crystal  system  method  remark  result
ferroelectric o-phase (Pca21) HfO2 (001) layer between two grounded Nb (110) contacts  8-cation-layer film, bcc-Nb strained to the film lattice, abrupt monodomain model, polarization referenced to the cubic fluorite phase  PBEsol with a finer k-mesh on r²SCAN+rVV10 geometries  the same calculation in HSE06 missed its lab check  electron barrier (interface that the polarization points toward) 1.66 eV
ferroelectric o-phase (Pca21) Hf0.5Zr0.5O2 (001) layer between two grounded Mo (110) contacts  8 cation planes thick, ordered alloy, bcc Mo strained to fit the film, abrupt single-domain model, polarization counted from cubic fluorite, with Mg in place of all the outermost cations and 1 O removed for each outermost cation at its top interface, polarized toward the top interface  LDA on r²SCAN+rVV10 geometries  the same calculation in HSE06 missed its lab check; the film became distorted at an interface  electron barrier (interface that the polarization points away from) 1.39 eV; electron barrier (interface that the polarization points toward) 1.97 eV; hole barrier (interface that the polarization points away from) 2.60 eV; hole barrier (interface that the polarization points toward) 2.02 eV
shorted metal-ferroelectric-metal structure of Pca2_1 Hf0.5Zr0.5O2(001) with Ta-terminated TaN(111) as top and bottom electrodes  8 cation planes thick, ordered alloy, rock-salt TaN strained to fit the film, abrupt single-domain model, polarization counted from cubic fluorite, with 1/2 O removed and 1/2 N added for each outermost cation at its top interface, polarized toward the top interface  r²SCAN+rVV10  the same calculation in HSE06 missed its lab check; an electrode reconstructed; a band edge is near the Fermi level in r2SCAN+rVV10, so carriers may spill into the film; electrons in the film probably pin an interface's barrier  electron barrier (interface that the polarization points away from) 0.94 eV; electron barrier (interface that the polarization points toward) 0.18 eV; hole barrier (interface that the polarization points away from) 3.65 eV; hole barrier (interface that the polarization points toward) 4.42 eV
a shorted capacitor of polar (Pca21) Hf0.5Zr0.5O2 (001) between Ti-ended TiN(111) electrodes  8 cation planes thick, ordered alloy, rock-salt TiN strained to fit the film, abrupt single-domain model, polarization counted from cubic fluorite, with Sc in place of all the outermost cations and 1/2 O removed for each outermost cation at its top interface, polarized toward the top interface  PBEsol on r²SCAN+rVV10 geometries  the same calculation in HSE06 missed its lab check; a band edge may be pinned at the Fermi level; electrons in the film probably pin an interface's barrier; the film became distorted at an interface  electron barrier (interface that the polarization points away from) 0.68 eV; electron barrier (interface that the polarization points toward) 0.31 eV; hole barrier (interface that the polarization points away from) 3.34 eV; hole barrier (interface that the polarization points toward) 3.71 eV
tetragonal (P4mm) BaTiO3(001) sandwiched between short-circuited Pt(001) electrodes  17 cation planes, terminated by BaO, fcc Pt lattice-matched to the film, abrupt interfaces, single-domain polarization, all outermost cations at the top interface substituted by Pb, upward polarization (toward the top)  PBEsol with a finer k-mesh on r²SCAN+rVV10 geometries  the same calculation in HSE06 missed its lab check  electron barrier (interface that the polarization points away from) 0.51 eV; electron barrier (interface that the polarization points toward) 0.44 eV; hole barrier (interface that the polarization points away from) 1.32 eV; hole barrier (interface that the polarization points toward) 1.38 eV
wurtzite-structured Al0.67Sc0.33N(0001) thin film with ruthenium (0001) top and bottom electrodes shorted together  ordered-alloy slab of 10 cation planes, minority cations forming zigzag chains, hcp Ru strained to be commensurate with the slab, abrupt single-domain approximation  PBEsol on r²SCAN+rVV10 geometries  the same calculation in HSE06 missed its lab check  electron barrier (interface that the polarization points away from) 1.15 eV; electron barrier (interface that the polarization points toward) 1.47 eV; hole barrier (interface that the polarization points away from) 1.69 eV; hole barrier (interface that the polarization points toward) 1.37 eV
ferroelectric o-phase (Pca21) HfO2 (001) layer between two grounded W (110) contacts  film of 8 cation layers, bcc W adopting the film's in-plane lattice, abrupt interfaces, one polarization domain, polarization with cubic fluorite as the zero, top-interface outermost cations each with 1/2 O less and 1/2 N more, P oriented toward the top interface  HSE06 band edges on the r²SCAN+rVV10 line-up  this method missed its lab check  electron barrier (interface that the polarization points away from) 2.15 eV; electron barrier (interface that the polarization points toward) 1.81 eV; hole barrier (interface that the polarization points away from) 3.98 eV; hole barrier (interface that the polarization points toward) 4.32 eV
polar o-phase (Pca21) Hf0.5Zr0.5O2 (111) layer between two grounded Pt (111) contacts  6 cation planes thick, ordered alloy, fcc Pt strained to fit the film, abrupt single-domain model, polarization counted from cubic fluorite, with Al in place of all the outermost cations and 1/2 O removed for each outermost cation at its top interface, polarized away from the top interface  TASK on r²SCAN+rVV10 geometries  the same calculation in HSE06 missed its lab check; an electrode reconstructed  electron barrier (interface that the polarization points away from) 2.90 eV; electron barrier (interface that the polarization points toward) 2.78 eV; hole barrier (interface that the polarization points away from) 2.37 eV; hole barrier (interface that the polarization points toward) 2.49 eV
a shorted capacitor of wurtzite Al0.75Y0.25N (0001) between N-ended ZrN(111) electrodes  8 cation planes thick, ordered alloy with zigzag chains of the rarer cation, rock-salt ZrN strained to fit the film, single domain  LDA on r²SCAN+rVV10 geometries  the same calculation in HSE06 missed its lab check; an electrode reconstructed; an interface reacted  electron barrier (interface that the polarization points away from) 2.48 eV; electron barrier (interface that the polarization points toward) 1.73 eV; hole barrier (interface that the polarization points away from) 0.34 eV; hole barrier (interface that the polarization points toward) 1.09 eV
a shorted capacitor of polar (Pca21) Hf0.5Zr0.5O2 (001) between Ti-ended TiC(111) electrodes  8 cation planes thick, ordered alloy, rock-salt TiC strained to fit the film, abrupt single-domain model, polarization counted from cubic fluorite  PBEsol with a finer k-mesh on r²SCAN+rVV10 geometries  the same calculation in HSE06 missed its lab check; the film became distorted at an interface  electron barrier (interface that the polarization points away from) 0.69 eV; electron barrier (interface that the polarization points toward) 0.29 eV
a shorted capacitor of tetragonal (P4mm) PbTiO3 (001) on SrO-ended SrRuO3(001) and under Pt(001)  17 cation planes thick, ending in TiO2, cubic perovskite SrRuO3 and fcc Pt strained to fit the film, abrupt single-domain model, polarized away from the top interface  spin-polarized r²SCAN+rVV10 on geometries relaxed without spin  the same calculation in HSE06 missed its lab check; carriers spilled into the film in r2SCAN+rVV10, so barriers and fields reflect a pinned band edge, not the interface  electron barrier (interface that the polarization points away from) 0.69 eV; electron barrier (interface that the polarization points toward) -0.38 eV; hole barrier (interface that the polarization points away from) 1.30 eV; hole barrier (interface that the polarization points toward) 2.37 eV
parallel-plate capacitor of wurtzite-type Al0.67Sc0.33N(0001) with both W(110) plates grounded  8 cation planes thick, ordered alloy with zigzag chains of the rarer cation, bcc W strained to fit the film, abrupt single-domain model, with 1/3 N added for each outermost cation at its top interface, polarized toward the top interface  TASK on r²SCAN+rVV10 geometries  the same calculation in HSE06 missed its lab check  electron barrier (interface that the polarization points away from) 1.29 eV; electron barrier (interface that the polarization points toward) 1.98 eV; hole barrier (interface that the polarization points away from) 2.69 eV; hole barrier (interface that the polarization points toward) 2.01 eV
P4mm PbTiO3(001) slab between two SrO-terminated SrRuO3(001) electrodes held at the same potential  17 cation planes thick, ending in TiO2, cubic perovskite SrRuO3 strained to fit the film, abrupt single-domain model, with Nb in place of all the outermost cations at its top interface, polarized away from the top interface, reached by spontaneous reversal from the opposite polarity  TASK on r²SCAN+rVV10 geometries  the same calculation in HSE06 missed its lab check; sensitive to the k-mesh; carriers spilled into the film in r2SCAN+rVV10, so barriers and fields reflect a pinned band edge, not the interface; electrons in the film probably pin an interface's barrier  electron barrier (interface that the polarization points away from) 0.35 eV; electron barrier (interface that the polarization points toward) -0.31 eV; hole barrier (interface that the polarization points away from) 2.16 eV; hole barrier (interface that the polarization points toward) 2.82 eV
a shorted capacitor of polar (Pca21) Hf0.5Zr0.5O2 (001) between Si-ended CoSi2(001) electrodes  8 cation planes thick, ordered alloy, fluorite-type CoSi2 strained to fit the film, abrupt single-domain model, polarization counted from cubic fluorite, with 1 O added for each outermost cation at its top interface, polarized toward the top interface  RPBE on r²SCAN+rVV10 geometries  the same calculation in HSE06 missed its lab check; the electrode is strained by up to 5.1%; an electrode reconstructed  electron barrier (interface that the polarization points away from) 1.30 eV; electron barrier (interface that the polarization points toward) 1.02 eV; hole barrier (interface that the polarization points away from) 2.83 eV; hole barrier (interface that the polarization points toward) 3.12 eV
shorted capacitor of monoclinic (P21/c) HfO2 (001) between RuAl(110) electrodes  8 cation planes thick, clamped to the polar phase's lattice, twofold axis a along the polar phase's long axis, CsCl-type RuAl strained to fit the film, abrupt single-domain model  spin-polarized r²SCAN+rVV10 on geometries relaxed without spin  the same calculation in HSE06 missed its lab check  electron barrier (mean of both interfaces) 1.55 eV; hole barrier (mean of both interfaces) 3.08 eV
(001)-oriented ferroelectric KNbO3 film (P4mm) sandwiched between short-circuited cobalt-terminated CoAl(001) electrodes  16 cation layers, NbO2 below, KO above, CsCl-type CoAl lattice-matched to the film, abrupt interfaces, monodomain, polarization oriented toward the top interface  LDA on r²SCAN+rVV10 geometries  the same calculation in HSE06 missed its lab check; carriers spilled into the film in r2SCAN+rVV10, so barriers and fields reflect a pinned band edge, not the interface  electron barrier (interface that the polarization points away from) 0.26 eV; electron barrier (interface that the polarization points toward) -0.23 eV; hole barrier (interface that the polarization points away from) 1.26 eV; hole barrier (interface that the polarization points toward) 1.75 eV
a shorted capacitor of polar (Pca21) ZrO2 (001) between LaO-ended LaNiO3(001) electrodes  8 cation planes thick, cubic perovskite LaNiO3 strained to fit the film, abrupt single-domain model, polarization counted from cubic fluorite  RPBE on r²SCAN+rVV10 geometries  the same calculation in HSE06 missed its lab check; the electrode is strained by up to 5.7%; an electrode reconstructed  electron barrier (interface that the polarization points away from) 2.51 eV; electron barrier (interface that the polarization points toward) 2.16 eV; hole barrier (interface that the polarization points away from) 1.40 eV; hole barrier (interface that the polarization points toward) 1.74 eV
polar o-phase (Pca21) Hf0.5Zr0.5O2 (111) layer between two grounded Ir (111) contacts  6 cation planes thick, ordered alloy, fcc Ir strained to fit the film, abrupt single-domain model, polarization counted from cubic fluorite, with 1/2 O removed and 1/2 F added for each outermost cation at its top interface, polarized toward the top interface  PBEsol on r²SCAN+rVV10 geometries  the same calculation in HSE06 missed its lab check  electron barrier (interface that the polarization points away from) 1.79 eV; electron barrier (interface that the polarization points toward) 1.76 eV; hole barrier (interface that the polarization points away from) 2.20 eV; hole barrier (interface that the polarization points toward) 2.23 eV
a shorted capacitor of wurtzite Al0.67Sc0.33N (0001) between Ti-ended TiN(111) electrodes  8 cation planes thick, ordered alloy with zigzag chains of the rarer cation, rock-salt TiN strained to fit the film, single domain, with Al in place of the metal of the electrode's first plane at its top interface, polarized away from the top interface  TASK on r²SCAN+rVV10 geometries  the same calculation in HSE06 missed its lab check; the electrode is strained by up to 5.6%; an interface reacted  electron barrier (interface that the polarization points away from) 0.91 eV; electron barrier (interface that the polarization points toward) 2.06 eV; hole barrier (interface that the polarization points away from) 3.03 eV; hole barrier (interface that the polarization points toward) 1.87 eV
shorted capacitor of monoclinic (P21/c) ZrO2 (001) between RuAl(110) electrodes  8 cation planes thick, clamped to the polar phase's lattice, twofold axis a along the polar phase's long axis, CsCl-type RuAl strained to fit the film, abrupt single-domain model  RPBE on r²SCAN+rVV10 geometries  the same calculation in HSE06 missed its lab check  electron barrier (mean of both interfaces) 0.97 eV; hole barrier (mean of both interfaces) 2.79 eV
parallel-plate capacitor of wurtzite-type Al0.67Sc0.33N(0001) with both Mo(110) plates grounded  8 cation planes thick, ordered alloy with zigzag chains of the rarer cation, at +1% biaxial strain, bcc Mo strained to fit the film, abrupt single-domain model  r²SCAN+rVV10  the same calculation in HSE06 missed its lab check  electron barrier (interface that the polarization points away from) 0.93 eV; electron barrier (interface that the polarization points toward) 1.25 eV; hole barrier (interface that the polarization points away from) 2.19 eV; hole barrier (interface that the polarization points toward) 1.87 eV
a shorted capacitor of polar (Pca21) HfO2 (111) between Ag(111) electrodes  6 cation planes thick, fcc Ag strained to fit the film, abrupt single-domain model, polarization counted from cubic fluorite  TASK on r²SCAN+rVV10 geometries  the same calculation in HSE06 missed its lab check; the electrode is strained by up to 7.0%; an electrode reconstructed  electron barrier (interface that the polarization points away from) 2.28 eV; electron barrier (interface that the polarization points toward) 1.65 eV; hole barrier (interface that the polarization points away from) 3.52 eV; hole barrier (interface that the polarization points toward) 4.16 eV
a shorted capacitor of tetragonal (P4mm) PbTiO3 (001) on SrO-ended SrRuO3(001) and under Al(001)  17 cation planes thick, ending in TiO2, cubic perovskite SrRuO3 and fcc Al strained to fit the film, abrupt single-domain model, polarized away from the top interface, reached by spontaneous reversal from the opposite polarity  r²SCAN+rVV10  the same calculation in HSE06 missed its lab check; an electrode reconstructed; carriers spilled into the film in r2SCAN+rVV10, so barriers and fields reflect a pinned band edge, not the interface  electron barrier (interface that the polarization points away from) -0.14 eV; electron barrier (interface that the polarization points toward) -0.13 eV; hole barrier (interface that the polarization points away from) 2.13 eV; hole barrier (interface that the polarization points toward) 2.13 eV
a shorted capacitor of polar (Pca21) ZrO2 (001) between Zr-ended ZrB2(0001) electrodes  8 cation planes thick, AlB2-type ZrB2 strained to fit the film, abrupt single-domain model, polarization counted from cubic fluorite  r²SCAN+rVV10  the same calculation in HSE06 missed its lab check; the film became distorted at an interface  electron barrier (interface that the polarization points away from) 0.87 eV; electron barrier (interface that the polarization points toward) 0.46 eV; hole barrier (interface that the polarization points away from) 3.52 eV; hole barrier (interface that the polarization points toward) 3.92 eV